First-principles data

the Boltzmann equation for a metal (r2SCAN, scaled by Ziman's formula, with PBEsol's spin-orbit correction) gives Al5Cd3Ac2 [P-4m2] (spin-orbit: if heavy) a phonon-limited resistivity at 77 K from the Ziman formula (r2SCAN, including any spin-orbit correction) of 3.84 uOhm cm.
HSE06 gives IrAlSi6 [R-3] (wavelength: 193) a refractive index n at 193 nm from the HSE06 band structure of 1.47 and an optical birefringence at a wavelength of 193 nm based on the HSE06 electronic structure of 0.093.
r2SCAN predicts that Zn2Pd4As [P4/mmm] has a bulk modulus of 151 GPa.
r2SCAN predicts that SnAl4K2Te8 [P4] has a magnetic moment per atom of 0.00 μB per atom.
r2SCAN predicts that Sr7LaPt2 [R-3m] has a highest magnetic moment on any atom of 0.06 μB, a saturation magnetization of 0.02 T and a modulus of the electron spin polarization P(EF) of 6 %.
r2SCAN gives TiRu2Si [Fm-3m] an a-axis lattice thermal conductivity at room temperature (r2SCAN, phonon BTE) of 33.27 W/(m K), a κL along b at room temperature (r2SCAN, phonon BTE) of 33.27 W/(m K), a κph ∥ c (300 K, BTE, r2SCAN) of 33.27 W/(m K), a thermal-conductivity-weighted median phonon mean free path at room temperature from r2SCAN BTE calculations of 30.3 nm, an isotropic average of the lattice thermal conductivity tensor at room temperature without isotopic disorder (phonon Boltzmann equation, r2SCAN meta-GGA) of 41.75 W/(m K) and a four-phonon scattering fraction for heat-carrying modes at room temperature from the Boltzmann transport equation with r2SCAN of 5.0 %.
r2SCAN+rVV10 gives the BiRuTa (311) surface [F-43m] (remark: may be polar) a specific surface energy of 2.01 J/m^2.
r2SCAN0 predicts that HfO2 [Pnma] has a magnetic moment per atom of 0.00 μB per atom.
r2SCAN gives RuTaSi [Pnma] a second-largest principal plasma energy ħω_p as a fraction of the largest of 0.79, a solar absorptance αs (flat surface) of 45 %, a daylight transmittance at a film thickness of 10 nm of 18 %, a −ε1/ε2 at 633 nm of 0.00, an optical reflectivity at a wavelength of 633 nm of 53 % and a reflectivity difference ΔR between polarisations at λ = 633 nm of 0 points.
r2SCAN predicts that the CdSe (210) surface [Pa-3] has a specific surface energy of 0.34 J/m^2.
the Boltzmann equation for a metal (r2SCAN, scaled by Ziman's formula, with PBEsol's spin-orbit correction) predicts that Al2IrOs [Fm-3m] (spin-orbit: if heavy) has a phonon-limited resistivity at 77 K from the Ziman formula (r2SCAN, including any spin-orbit correction) of 1.05 uOhm cm.
r2SCAN gives InPtK3 [P-6m2] a cell volume per atom of 47.2 Å3/atom.
r2SCAN+rVV10 predicts that the (0001) surface of CsIO3 [R3m] (remark: may be polar) has a specific surface energy of 0.60 J/m^2.
r2SCAN+rVV10 predicts that the ordered Na0.5Li0.5Ca2SbO (001) surface [P2/m] has a specific surface energy of 0.70 J/m^2.
r2SCAN gives the ZnCo (100) surface [P4/mmm] a specific surface energy of 1.81 J/m^2.
Boltzmann equation in r2SCAN+rVV10 predicts that gamma-FeO2H [Cmc21] (temperature: 300) has a mean relative phonon linewidth at room temperature (dispersion-corrected r2SCAN) of 2.6 % and a ratio of coherence conductivity κc to total lattice thermal conductivity κL at room temperature (BTE with the r2SCAN functional) of 2.57 %.
HSE06+D3 predicts that BHSe [Pnnm] has a magnetic moment per atom of 0.00 μB per atom.
r2SCAN+U+rVV10 predicts that Cu2HfO3 [Pmmn] has a lowest optic-mode frequency ω_opt,min of -30 cm-1 and a frequency of the highest optical mode at the Γ point (LO–TO splitting included) of 703 cm-1.
anisotropic Eliashberg theory in r2SCAN gives Zr2Y2N3 [C2/m] an anisotropic Eliashberg Tc (r2SCAN, with any spin-orbit correction) of 1.4 K.
r2SCAN predicts that W2TaC2N [Amm2] has a calculated density of 15.39 g/cm^3, an energy relative to the most stable decomposition products of 37 meV atom⁻¹, a cohesive energy of 7.85 eV atom⁻¹ and a DOS at the Fermi level of 0.11 per eV per atom.
MPB, on r2SCAN+rVV10 with the gap of HSE06 predicts that ordered CdTe0.75Se0.25 [P-43m] has a minimum center-to-center spacing of two waveguides at a wavelength of 1550 nm of 1447 nm.
ensemble Monte Carlo (on r2SCAN's valleys corrected by HSE06) gives ordered Mg0.5Cd0.5S [Pmc21] a transient electron drift velocity averaged over the initial 50 nm at 100 kV/cm of 1.55 10⁷ cm/s and an electron drift velocity at 100 kV/cm of 1.75 10⁷ cm/s.
r2SCAN predicts that the (0001) surface of Li2MgGa4 [P63/mmc] has a vacuum work function of 3.08 eV.
r2SCAN gives Zr2N [P42/mnm] (spin-orbit: if heavy) a ρph(300 K) along the best-conducting direction (r2SCAN, SOC-corrected where applicable) of 15.67 uOhm cm, a ratio of worst-direction to best-direction resistivity in r2SCAN, after any SOC correction of 2.82, a phonon-limited resistivity at 77 K from the Ziman formula (r2SCAN, including any spin-orbit correction) of 2.71 uOhm cm, a d ln ρe-ph/dT at room temperature (r2SCAN, SOC-corrected where applicable) of 0.420 % per K, a τ_Drude (300 K, r2SCAN, SOC-corrected where applicable) of 11.2 fs and an ωp (r2SCAN + SOC correction, if any) of 3.98 eV.
r2SCAN predicts that CuAgP4 [P21] (temperature: 600, carriers: holes, doping: 19) has a hole mobility μh at 600 K along the second-highest-mobility axis (AMSET) of 144 cm2/V·s, a ratio of POP to total scattering rate for holes in the pristine crystal at T = 600 K of 62 %, a Fröhlich scattering rate for holes in the pristine material at 600 K of 13.1 per ps, a hole drift mobility μ computed using AMSET at a carrier density of 10¹⁹ cm⁻³ and 600 K of 79 cm2/V·s, a hole conductivity σp from AMSET (10¹⁹ holes/cm³, 600 K) of 127 S/cm and a doping-optimised p-type AMSET power factor along the most favourable axis at 600 K of 106.6 μW/(cm K²).
r2SCAN+DMFT at 600 K with a fixed double counting, paramagnetic, with an assumed rate for phonons gives Fe8Mn6V3TiSi6 [Pmmm] (double counting: fixed, bands: r2scan, kelvin: 600) an electrical resistivity at 600 K from dynamical mean-field theory of 844 uOhm cm and a DMFT thermopower in the paramagnetic state at 600 K of -86 uV/K.
r2SCAN gives Ru2GdSb [Fm-3m] (temperature: 300) (remark: without scattering by electrons or spins) a phonon thermal conductivity κph in the direction where it is highest, from the Boltzmann equation with r2SCAN at room temperature of 8.83 W/(m K), an isotropic average of the lattice thermal conductivity tensor at room temperature without isotopic disorder (phonon Boltzmann equation, r2SCAN meta-GGA) of 9.56 W/(m K), an a-axis lattice thermal conductivity at room temperature (r2SCAN, phonon BTE) of 8.83 W/(m K), a κL along b at room temperature (r2SCAN, phonon BTE) of 8.83 W/(m K) and a κph ∥ c (300 K, BTE, r2SCAN) of 8.83 W/(m K).
r2SCAN+rVV10 predicts that AlInCuNaTe4 [I-4] has a cell volume per atom of 31.7 Å3/atom.
perturbation theory (r2SCAN) predicts that Ga2ZnSiSb4 [I-42m] (temperature: 600, bands: hse06, carriers: electrons, doping: 19) has an electronic relative permittivity εel provided to AMSET of 14.6.
r2SCAN+U gives Ag2BiNi2V2O8(AsO4) [C2/c] a bulk modulus of 101 GPa.
r2SCAN predicts that W2NiS4F2 [P-3m1] has a cell volume per atom of 16.8 Å3/atom.
r2SCAN gives ZnBe4Te5 [R3m] (temperature: 300) a κph ∥ c (300 K, BTE, r2SCAN) of 12.48 W/(m K) and a r2SCAN isotope effect P = (κ_pure − κ_nat)/κ_nat on the lattice thermal conductivity at room temperature of 24.9 %.